Computed values

a-InGaZnO4 (cooling rate 270 K/ps), O atom (of a hydroxyl; neighbours In at 2.18 Å (which has 5 O), In at 2.20 Å (5 O), Zn at 2.45 Å (4 O); H at 0.990 Å; 0.99 Å from the defect) at an O vacancy holding two H (charge +2; as one H on metal and a hydroxyl; the missing O was bonded to 2 In and 2 Ga; nearest metals Ga at 1.8 Å, In at 2.0 Å, Ga at 2.4 Å, In at 2.6 Å and In at 3.7 Å) by HSE06 ΔSCF on r2SCAN geometries (remark: a learned potential made the glass; without the cell's charged background, about 0.2 eV higher per unit of positive charge) → oxygen 1s core-level binding energy minus its mean value in the film without defects 1.50 eV